DFT results

Crystal  Functional  Remark  Result  observed
BiF3(101) on MnTe(0001)  r2SCAN+rVV10 with HSE06 band edges  this method missed its lab check  conduction band offset of BiF3 with respect to MnTe -0.09 eV  -
R-3m GeSb2Te4(0001) on P63/mmc BN(0001)  r2SCAN+rVV10 with HSE06 band edges  this method missed its lab check  conduction band offset of GeSb2Te4 with respect to BN -3.23 eV  -
I4/mmm Sr2TiO4(001) on P21/c Bi2O3(10-1)  r2SCAN+rVV10 with HSE06 band edges  this method missed its lab check  conduction band offset of Sr2TiO4 with respect to Bi2O3 -0.22 eV  -
cubic BN(110) on Bi12GeO20(110)  r2SCAN+rVV10 with HSE06 band edges  this method missed its lab check  conduction band offset of BN with respect to Bi12GeO20 2.57 eV  -
Ge(110) on GaP(110)  HSE  this method missed its lab check  conduction band offset of Ge with respect to GaP -0.42 eV  the interface of Ge with GaP: conduction band offset = 0.77 eV (GaP's edge is the higher, (110) face, amorphous Ge on GaP(110), photoemission)
AgCoO2(0001) on hexagonal BN(0001)  r2SCAN+rVV10 with HSE06 band edges  this method missed its lab check  conduction band offset of AgCoO2 with respect to BN 0.09 eV  -
As2O5(100) on BiInO3(110)  r2SCAN+rVV10 with HSE06 band edges  this method missed its lab check  conduction band offset of As2O5 with respect to BiInO3 -0.32 eV  -
SnSe2(0001) on Bi2O2Se(101)  r2SCAN+rVV10 with HSE06 band edges  -  conduction band offset of SnSe2 with respect to Bi2O2Se -0.43 eV  -
Bi2GeO5(100) on trigonal Si3N4(10-10)  r2SCAN+rVV10 with HSE06 band edges  this method missed its lab check  conduction band offset of Bi2GeO5 with respect to Si3N4 -3.55 eV  -
Pnma PbCl2(001) on Pnma GeSe(100)  r2SCAN+rVV10 with HSE06 band edges  this method missed its lab check  conduction band offset of PbCl2 with respect to GeSe 0.47 eV  -
GaS(0001) on PbSe(100)  r2SCAN+rVV10 with HSE06 band edges  this method missed its lab check  conduction band offset of GaS with respect to PbSe 0.51 eV  -
cubic LaAlO3(110) on PbSe(110)  r2SCAN+rVV10 with HSE06 band edges  this method missed its lab check  conduction band offset of LaAlO3 with respect to PbSe 2.13 eV  -
tetragonal PbTiO3(100) on cubic CsPbBr3(110)  r2SCAN+rVV10 with HSE06 band edges  this method missed its lab check  conduction band offset of PbTiO3 with respect to CsPbBr3 0.79 eV  -
PbS(100) on Pb2ZrTiO6(110) [perovskite (100)]  r2SCAN+rVV10 with HSE06 band edges  -  conduction band offset of PbS with respect to Pb2ZrTiO6 -0.97 eV  -
Bi2GeTe4(0001) on Ar(111)  r2SCAN+rVV10 with HSE06 band edges  this method missed its lab check  conduction band offset of Bi2GeTe4 with respect to Ar -4.34 eV  -
Bi12GeO20(110) on TlI(010)  r2SCAN+rVV10 with HSE06 band edges  this method missed its lab check  conduction band offset of Bi12GeO20 with respect to TlI -0.40 eV  -